## cadmium zinc selenide (Cd₃Zn₂Se₅) in R3m
PBEsol results
hole mass (harmonic mean over directions): 0.176 m_e

## LuVHg in Fmm2
PBEsol results
bulk modulus: 85 GPa